DFT results

Task: estimate the HSE06 result for B substituting for P (site 2 of 2) in Ta5As2P3 [P-6m2] (1 in 9).
Answer: density of states within about 0.4 eV of the Fermi energy 0.265 states/eV per atom

Q: What does r2SCAN+D3(BJ)+SOC give for Hf$_{3}$Rh$_{2}$Al$_{3}$ [P-62m]?
A: The density of states within about 0.4 eV of the Fermi energy is 0.449 states/eV per atom.

Task: estimate the TM result for Ga at the Si position (site 4 of 8) in Si$_{8}$CGe$_{7}$ [Pm] (12.5% Ga-doped).
Answer: density of states within about 0.4 eV of the Fermi energy 0.156 states/eV per atom

Task: estimate the HSE06 result for neutral interstitial O in TiTa$_{5}$W$_{6}$ [C2/m] (24-site supercell).
Answer: density of states within about 0.4 eV of the Fermi energy 0.540 states/eV per atom